First-principles data

## hexagonal tantalum mononitride (TaN) (P-62m), Ir dissolved, rich limits set by the pure elements or spontaneous vacancies, ignoring other compounds
optB86b-vdW on r2SCAN geometries results
remark: the same calculation in r2SCAN missed its lab check; may not be converged with the cell's size; this route is in doubt
equilibrium activation energy of diffusion by Ta vacancies, from its most stable site (Ta-rich): 6.30 eV
equilibrium activation energy of diffusion by Ta vacancies, from its most stable site (N-rich): 3.62 eV

## cubic tantalum monocarbide (TaC) (Fm-3m), Os dissolved, rich limits set by the pure elements or spontaneous vacancies, ignoring other compounds
RPBE on r2SCAN geometries results
remark: the same calculation in r2SCAN missed its lab check
equilibrium activation energy of diffusion by Ta vacancies, from its most stable site (Ta-rich): 6.69 eV
equilibrium activation energy of diffusion by C vacancies, from its most stable site (Ta-rich): 5.58 eV
equilibrium activation energy of diffusion by Ta vacancies, from its most stable site (C-rich): 6.28 eV
equilibrium activation energy of diffusion by C vacancies, from its most stable site (C-rich): 6.82 eV

## Ta2C (P-3m1), dissolved Pd, rich limits set by the pure elements or spontaneous vacancies, ignoring other compounds
DFT-r2SCAN results
remark: this method missed its lab check
equilibrium activation energy of diffusion by Ta vacancies, from its most stable site (Ta-rich): 8.03 eV
equilibrium activation energy of diffusion by Ta vacancies, from its most stable site (C-rich): 6.93 eV